Crystal, Space group, System, Method, Remark, Result
β-silicon nitride, P6_3/m, "zinc-on-silicon substitution, charge -1, spin 1/2, about Cs symmetry, nucleus: N with 3 Si at 1.73 to 1.77 Å, 2.85 Å from the atom with the most spin, mean of 2 alike", r2SCAN on HSE06 geometries, -, e²Qq/h (¹⁴N) -1.58 MHz; site spin magnetisation (Voronoi-cell integration) 0.078 electrons
gas-phase reaction SiH3(NEt2) → SiH3(NHEt) + C2H4, -, -, PBE0-D3(BJ), not checked against measurements, "heat of reaction at 298 K (ΔH, negative if exothermic) 85.6 kJ/mol; reaction entropy ΔSr (298 K, 1 bar) 163 J/(mol K)"